formula; symmetry; theory; remark; enthalpy of mixing ΔH_mix from the Pbam end members Cd2SnO4 and Cd2SiO4 [meV per atom]
Cd4SnSiO8; P2/m; SevenNet-0 (machine-learned potential); doubtful: the cell and its end members may not have kept one structure; 20.66